DFT results

single Ga atom on suspended single-layer GaS with one V_S in the top face (at the transition state for passing through) was studied in r2SCAN+rVV10, where its height above the mid-plane of the sheet equals -2.17 Å, its Bader charge of Ga equals 0.54 e, its Hirshfeld-partitioned spin magnetization on Ga equals 0.00 μB, its net magnetic moment (spin) equals 1 μB, its distance of closest approach between Ga and S atoms equals 2.10 Å and its shortest Ga-Ga distance equals 2.35 Å. gaseous Cu(NHMe) (name: (methylamido)copper) was studied in ωB97X-D3(BJ), where its zero-point energy equals 1.444 eV, its lowest harmonic frequency equals 182 cm-1 and its highest harmonic frequency equals 3541 cm-1.